| Compound | System | Method | Remark | Lower principal in-plane strain from the bulk's lattice (positive if tensile) [%] | Higher principal in-plane strain from the bulk's lattice (positive if tensile) [%] | Energy gained by relaxing the in-plane lattice [meV per cation] |
|---|---|---|---|---|---|---|
| a free-standing (010) film of 8 cation layers cut from polar orthorhombic (Pca21) Hf0.5Zr0.5O2 | polar axis c, Hf and Zr in alternate planes, in-plane lattice relaxed, with areas as cut, bare | r2SCAN+rVV10 | not checked against measurements | -0.51 | 0.80 | 2.4 |
| a free-standing (010) film of 4 cation layers cut from polar orthorhombic (Pca21) ZrO2 | polar axis c, in-plane lattice relaxed, with areas as cut, bare | r2SCAN+rVV10 | not checked against measurements | -0.98 | 1.96 | 11.9 |
| isolated slab with 4 metal-atom layers built from bulk P42/nmc HfO₂ in the (110) orientation | bare slab constrained to its own symmetry, lateral cell dimensions optimized, areas based on the original cut, indices in the 3.6 × 3.6 × 5.2 Å basis | r2SCAN+rVV10 | not checked against measurements; keeps its phase only while its symmetry is held | -2.39 | -1.55 | 36.0 |
| a free-standing (112) film of 6 cation layers cut from anatase (I41/amd) TiO2 | in-plane lattice relaxed, with areas as cut, bare | r2SCAN+rVV10 | not checked against measurements | -0.29 | 1.37 | 2.8 |